Calculated properties

compound, system, method, remark, "vacuum-level shift ΔE_vac from the unmodified surface, with the slab-interior potential as reference [eV]"
"germanium (100) surface, initially bare with p(2×2) buckled dimers, with 12.5 × 10¹⁴ O atoms/cm² adsorbed", A = 1.28 nm² per surface cell, r²SCAN+rVV10, "a rebuilt layer, which a real surface needn't reach; this method missed its lab check on level shifts", 0.16
"Si0.5Ge0.5(100), with OH on each dimer's Si and H on its Ge, on alternate sides of the row, after replacing 2.4 OH per nm² by F", A = 1.23 nm² per surface cell, RPBE//r²SCAN+rVV10, one random arrangement of the alloy; r2SCAN+rVV10 missed its lab check on level shifts, 0.67
"AlN(10-10), with one OH on each top Al and one H on each top N, after replacing 1.1 OH per nm² by F", A = 0.93 nm² per surface cell, rev-vdW-DF2//r²SCAN+rVV10, the starting surface has a lower form, 0.23
MoS2 monolayer with an Cl adatom density of 11.5 nm⁻², A = 1.40 nm² per surface cell, r²SCAN+rVV10, "a rebuilt layer, which a real surface needn't reach", 0.99
"HCl-adsorbed MgO(100) (surface density 8.5 HCl nm⁻², no preadsorbed species)", A = 1.41 nm² per surface cell, rev-vdW-DF2//r²SCAN+rVV10, "a rebuilt layer, which a real surface needn't reach", 2.04
(0001) surface of α-Al2O3 with 2.9 HBr per nm² adsorbed on the clean surface, A = 1.37 nm² per surface cell, rev-vdW-DF2//r²SCAN+rVV10, -, 1.84
"Si(110), H-capped at every top Si atom, with Br in place of 4.8 H per nm²", A = 1.25 nm² per surface cell, r²SCAN+rVV10, this method missed its lab check on level shifts, 0.72
initially bare amorphous HfO2 surface after substitution of 2 Cl for each of 0.8 O atoms per nm², A = 1.20 nm² per surface cell, r²SCAN+rVV10, one patch of a glass that a learned potential made, 0.50